At the RPBE level, the Al adatom on Al-terminated L10 TiAl(001) (unreconstructed surface, lowest-energy termination) (remark: the same calculation in r2SCAN missed its lab check on pure metals' adatoms) shows a migration barrier of 0.81 eV and an activation energy of diffusion, formation plus migration (stoichiometric crystal at 300 °C) of 1.30 eV.
At the hybrid DFT (HSE06) level, interstitial Au (Au_i) diffusion in β-Si3N4 (path: the lowest for long-range travel along one line, charge +1) (remark: not checked against measurements) shows a migration barrier of 0.22 eV, a migration volume (positive if pressure raises the barrier) of 0.1 Å³, a slope of the migration barrier with tensile biaxial strain in the (001) plane of -17 meV/% and a slope of the migration barrier with tensile strain under uniaxial stress along [100] of -5 meV/%.